perovskite BiScO3, stress-free, space group R3c, pseudocubic axes a ≤ b ≤ c by r2SCAN+rVV10 => a-axis length 4.076 Å, b lattice parameter 4.076 Å, unit cell parameter c 4.076 Å, V/f.u. 67.71 Å3
an N dangling bond (backed by two Si) near the interface of Si3N4 on the polar faces of Al0.25Ga0.75N, 5.2 Å into the amorphous Si3N4 from interface 1, the metal face, (0001), of Al0.25Ga0.75N against Si3N4, total charge 0, reaction: N• + H2 → N-H + H by r2SCAN + harmonic transition-state theory (remark: one path at one site in one model; only H's modes are counted; no tunnelling; not checked against measurements) => forward H/D kinetic isotope effect at 125 °C 3.4, forward H/D kinetic isotope effect at 400 °C 2.4, KIE (k_H/k_D) of the reverse reaction at 125 °C 2.5, KIE (k_H/k_D) of the reverse reaction at 400 °C 1.9
β-Si3N4 in P63/m, B on Si's site, in its lowest form at each charge by DD-r2SCAN (remark: not checked against measurements) => relaxation volume of the defect with charge 0 -6.1 Å3
amorphous 2:1:2 indium-gallium-zinc oxide, O atom (neighbours Ga at 1.83 Å (which has 4 O), Ga at 1.95 Å (5 O), In at 2.21 Å (6 O); 3.92 Å from the defect) at an O vacancy (charge 0; the missing O was bonded to 2 In, 1 Ga and 1 Zn; nearest metals Zn at 1.5 Å, In at 1.9 Å, Ga at 2.5 Å, In at 2.6 Å and Zn at 3.1 Å) by HSE06 on r2SCAN geometries (remark: such values missed their lab check; a learned potential made the glass; the sign means little, as η is near 1) => electric quadrupole coupling constant C_Q of the O-17 nucleus 4.35 MHz, η_Q 0.99
pristine (-111) facet of m-HfO2, C atom (bonded to 3 H and N; one of 5 alike) of intact adsorbed HfCp(NMe2)3, 0.76 nm⁻² coverage by PBEsol ΔSCF on r2SCAN+rVV10 geometries (remark: its lab check passed, but had no case like this) => C 1s binding energy (referenced to the vacuum level of the adsorbate-free surface, calibrated to one measured line) 290.20 eV
an adlayer of Cp on Si-terminated ZrSi2(021) (axes c < a < b), 0.92 nm² cell by rev-vdW-DF2 (remark: not checked against measurements) => E_form per adsorbate (mean, 1.1 nm⁻², reference states CH4(g), H2(g)) 5.03 eV, E_form per adsorbate (mean, 2.2 nm⁻², reference states CH4(g), H2(g)) 5.19 eV, E_form per adsorbate (mean, 3.3 nm⁻², reference states CH4(g), H2(g)) 5.46 eV, E_form per adsorbate (mean, 4.4 nm⁻², reference states CH4(g), H2(g)) 5.64 eV
peroxide-type STH defect (q = +2) in a-InGaZnO (In/Ga/Zn = 1/4/1) by r2SCAN meta-GGA (remark: a learned potential made the glass; not checked against measurements, and a related check on crystals missed) => standard deviation of the transition level ε(+2/0) over sites at the valence band maximum 0.20 eV, σ[ε(+2/0) − E_v] across sites at the VBM 0.21 eV
B1 MgO, H_i–H_i center, most favourable atomic arrangement for each defect charge by HSEsol (remark: not checked against measurements) => P_min (q = 0), lowest principal value of the elastic dipole tensor P_ij (P > 0 for expansion) 11.5 eV, second-largest principal component of the elastic dipole tensor for charge state 0 (positive if the defect expands the lattice) 11.5 eV, maximum eigenvalue of the elastic dipole tensor P_ij for q = 0 (positive = expansive) 18.4 eV
AbA CaC AbA-stacked MoS2/WS2/MoS2 heterotrilayer, anion positions in capital letters, lowest plane first, strained to remove the lattice mismatch by r2SCAN+rVV10 (remark: not checked against measurements) => projected weight of the lowest-energy conduction band state on layer 2 from the bottom 0.00 %, projected weight of the lowest-energy conduction band state on layer 3 from the bottom 50 %
WSi2 in I4/mmm, C11b structure, in tension along [110], other stresses relaxed by DFT (PBEsol) (remark: the same calculation in r2SCAN missed its lab check; in r2SCAN an instability sets in before the peak) => ideal tensile strength (ITS, first local maximum in true stress) 43.8 GPa
(-111) face of bare monoclinic ZrO2, ordered monolayer of the carboxylic acid C19H38O2 (R-COOH → RCOO* + H*, R = octadecyl, H* on a surface anion), Γ = 2.25 molecules nm⁻², 1/cell by rev-vdW-DF2 (remark: this kind of calculation missed its lab check; such changes were mostly too negative) => ΔWF upon coating (vacuum-level offset, band bending not included) -1.21 eV
CaZn5 in P6/mmm by HSE06 hybrid DFT (remark: not checked against measurements) => ρ₀λ product along a (constant mean free path approximation) 12.4 ×10⁻¹⁶ Ω m², (ρ₀λ)_c, constant mean free path 11.2 ×10⁻¹⁶ Ω m², direction-averaged ρ₀λ product (constant mean free path approximation) 12.0 ×10⁻¹⁶ Ω m²
otherwise H-covered 4H-SiC(0001), reaction C2H2(g) → C2H2* (addition to dangling bonds; one C atom bonds to the bare site) at a bare Si atom, a neighbouring Si bears H, 0.98 nm² cell by RPBE//r2SCAN+rVV10 (remark: not checked against measurements) => pre-reaction adsorption energy, negative when bound 0.08 eV, product energy referenced to the separated reactants -0.59 eV
zinc-blende SiGe in F-43m, interstitial H next to interstitial O, an ordered alloy, charge 0, spin 1/2, about Cs symmetry by PBEsol on HSE06 geometries (remark: this charge is never the stable one) => total spin population on the Ge atoms 0.60 electrons, total spin population on the H atoms 0.01 electrons, total spin population on the O atoms 0.04 electrons, total spin population on the Si atoms 0.36 electrons
TiI/C54-TiSi2(131) (Si/Ti-terminated, axis convention a < b < c) by rev-vdW-DF2 (remark: this method missed its lab check) => ΔE_f (vs. Ti(s), HI(g), H2(g)) -2.49 eV
rutile SnO2 in P4_2/mnm, No. 136, Mg_Sn, charge -1, spin 1/2, about Cs symmetry, nucleus: O with 2 Sn at 2.14 to 2.17 Å and 1 Mg at 2.20 Å, with the most spin by DD-PBE0 on HSE06 geometries => ¹⁷O isotropic hyperfine coupling constant -50.3 MHz, anisotropic ¹⁷O hyperfine coupling constant b (A∥ = a + 2b) -132 MHz, ¹⁷O nuclear quadrupole coupling e²Qq/h -14.0 MHz, spin density integrated over the atom's Voronoi cell 0.902 electrons
gas-phase dissociation THF⁺ → C4H7O⁺ (SMILES [CH]1CCCO1) + H, parent molecule: tetrahydrofuran by ωB97M-V//ωB97X-D3(BJ) (remark: not checked against measurements) => E_diss at 0 K 0.82 eV
HfSiO4 in I4_1/amd, No. 141, v_O–v_O center, charge -1, spin 1/2, about C1 symmetry, nucleus: Hf with 7 O at 2.11 to 2.28 Å, 3.49 Å from the atom with the most spin by r2SCAN on HSE06 geometries (remark: hardly checked against measurements for such a metal; this charge is never the stable one; the orbital term is left out, and may be large; the isotropic part lacks core polarization) => ¹⁷⁷Hf isotropic hyperfine parameter a_iso 44.1 MHz, dipolar ¹⁷⁷Hf hyperfine coupling constant T (A∥ = a_iso + 2T) 4.72 MHz
isolated slab with 3 metal-atom layers built from bulk P21/c Hf0.5Zr0.5O2 in the (-111) orientation, cations ordered in alternating Hf and Zr planes, 4 H2O per surface, in-plane cell area 44 Å² by one-shot HSE06 on r2SCAN+rVV10 orbitals and geometries (remark: this method missed its lab check; some molecules are loosely bound and turn easily; sensitive to the arrangement of H; the k-mesh can miss a band edge) => average bulk-referenced IP of the two surfaces 6.29 eV
polar orthorhombic (Pca21) Hf0.5Zr0.5O2 with Mg on 6.25% of the cation sites and compensating vacancies on 3.12% of the O sites, stress-free, one quasi-random Hf15Zr15Mg2O62 cell, single domain, axis 1 the long one and 3 along the polarization as counted from fluorite by DFT (PBEsol) (remark: not checked against measurements) => piezoelectric coefficient e33 -0.77 C/m2, piezoelectric coefficient e31 -0.66 C/m2, piezoelectric coefficient e32 -1.10 C/m2, piezoelectric coefficient e15 0.00 C/m2, piezoelectric coefficient e24 0.74 C/m2
Ag in hcp Ru at the symmetric tilt grain boundary with boundary plane (10-12) and rotation axis [1-210], 0.69 nm² per solute atom by r2SCAN meta-GGA (remark: only its sign was checked against measurements) => Δ(2γ_int) per solute atom in the Rice-Wang model, solute at its most stable site on either fracture surface (negative = embrittling) -1.87 eV, ΔW_sep per unit area with the solute on its preferred fracture surface, at the most stable site -0.44 J m-2
clean (110) facet of Mo, MoCl5 adsorbed, surface cell area 1.12 nm² by rev-vdW-DF2//r2SCAN+rVV10 (remark: this method missed its lab check on desorption; a lower, reacted state exists; its electronic state is in doubt) => E_ads of the molecule (negative = bound) -6.31 eV
wurtzite GaN in P63mc, Zn on Ga's site, charge -1, no free-carrier scattering, 1e20 defects/cm³ by r2SCAN + T-matrix and Boltzmann transport (remark: this method missed its lab check on dopants that give free carriers; the defect's scattering is probably a little low) => lattice thermal conductivity perpendicular to the c axis at 300 K 188 W m-1 K-1, κ_L ∥ c at 300 K 188 W m-1 K-1
HCHO on the Al/Rh-terminated (110) surface of RhAl by r2SCAN+rVV10//rev-vdW-DF2 (remark: the same calculation in rev-vdW-DF2 missed its lab check on binding energies) => Gibbs adsorption energy within the harmonic approximation at 200 °C and 10 Pa -0.10 eV, Gibbs adsorption energy within the harmonic approximation at 300 °C and 10 Pa 0.17 eV, Gibbs adsorption energy within the harmonic approximation at 400 °C and 10 Pa 0.42 eV
short-circuited SrRuO3/BaTiO3/SrRuO3 (001) capacitor with a tetragonal P4mm film and SrO-terminated electrodes, t_FE = 25 cation layers, TiO2-terminated, cubic perovskite SrRuO3 strained to the FE lattice, sharp interfaces, single domain by RPBE on r2SCAN+rVV10 geometries (remark: not checked against measurements; a band edge is near the Fermi level in r2SCAN+rVV10, so carriers may spill into the film) => internal electric field along the film normal (positive along the polarization) -1.7 MV/cm
amorphous 3:2:1 indium-gallium-zinc oxide, O atom (of a hydroxyl; neighbours Ga at 1.87 Å (which has 4 O), In at 2.07 Å (6 O); H at 1.019 Å; 1.02 Å from the defect) at interstitial H (charge +1; as a hydroxyl; nearest metals Ga at 2.4 Å, In at 2.6 Å, In at 2.9 Å, In at 2.9 Å and In at 3.1 Å) by r2SCAN meta-GGA (remark: such values missed their lab check; a learned potential made the glass; includes a lasting rearrangement of the glass) => electric quadrupole coupling constant C_Q of the O-17 nucleus 5.27 MHz, η_Q 0.54
InGaZnO4 quenched into the amorphous state at 270 K ps⁻¹, Ga atom (bonded to 4 O; 3.18 Å from the defect) at interstitial H (charge -1; as a hydroxyl; nearest metals Zn at 2.1 Å, Ga at 2.3 Å, Ga at 2.5 Å, In at 2.9 Å and In at 3.2 Å) by r2SCAN meta-GGA (remark: not checked against measurements; a learned potential made the glass; metals trap two of the electrons, and in HSE06 such forms are almost never as stable as charge +1; includes a lasting rearrangement of the glass; without the cell's charged background, about 0.2 eV higher per unit of positive charge; with the core hole its sign may differ) => initial-state Ga 1s core-level binding energy shift relative to the Ga average in the defect-free film 0.37 eV, Ga 1s binding energy shift in the initial-state approximation, relative to the same atom without the defect -0.17 eV
surface reaction CH3N(CH2)CH2CH2N(CH3)CH3_ads → CH3N(CH)CH2CH2N(CH3)CH3_ads + H_ads on NiAl(110), Al/Ni termination by optB88-vdW//rev-vdW-DF2 (remark: the same calculation in rev-vdW-DF2 missed its lab check) => E_a from the adsorbed reactant 0.74 eV
P42/nmc-phase Hf0.5Zr0.5O2 whose cation sites are 6.25% Gd and whose O sites are 1.56% vacant, the vacancies compensating the dopant, coherent with the (001) plane of the polar phase at +3% biaxial strain, in its own most stable orientation, one SQS supercell (Hf15Zr15Gd2O63) by DFT (PBEsol) (remark: the same calculation in r2SCAN+rVV10 missed its lab check; the tetragonal cell is distorted, and is tetragonal only on average) => relative energy with respect to the ferroelectric Pca2_1 film 52.2 meV per formula unit
Ce-doped o-ZrO2 (Pca2₁) at 6.25% of the cation sites, with the dopants layered in successive adjacent cation planes perpendicular to b, polarization flipped uniformly in a stress-free Zr30Ce2O64 cell, polar layers and nonpolar spacers trading roles by HSE06 on r2SCAN+rVV10 geometries (remark: not checked against measurements) => ferroelectric switching barrier 32.6 meV per formula unit
gaseous SiPhCl2, name: dichloro(phenyl)silicon by r2SCAN-D4//ωB97X-D3(BJ) (remark: not checked against measurements) => IE_v 7.89 eV, adiabatic IE 6.87 eV, electron affinity at the fixed neutral geometry 1.40 eV, EA (adiabatic) 2.12 eV, anion vertical electron detachment energy (VEDE) 2.95 eV
non-crystalline Ga2O3, Ga atom (bonded to 5 O; to 4 O without the defect; 2.51 Å from the defect) at interstitial H (charge -1; as a hydroxyl; nearest metals Ga at 2.5 Å, Ga at 2.5 Å, Ga at 2.6 Å, Ga at 2.7 Å and Ga at 2.7 Å) by HSE06 on r2SCAN geometries (remark: such values missed their lab check; a learned potential made the glass; metals trap two of the electrons, and in HSE06 such forms are almost never as stable as charge +1; includes a lasting rearrangement of the glass) => ⁷¹Ga NMR quadrupolar coupling parameter C_Q -15.6 MHz